Simulation summary

Calculations on an O atom (bonded to 1 In and 3 Zn; 3.57 Å from the defect) at an O vacancy (charge +2; the missing O was bonded to 3 Ga and 1 Zn; nearest metals Ga at 2.1 Å, Zn at 2.3 Å, Ga at 2.4 Å, Ga at 2.4 Å and Ga at 3.1 Å) in low-density a-InGaZnO4 (ρ = 5.53 g/cm³) with r2SCAN (remark: such values missed their lab check; a learned potential made the glass) yield a C_Q(¹⁷O) of -2.10 MHz and a quadrupolar asymmetry parameter ηQ of 0.18.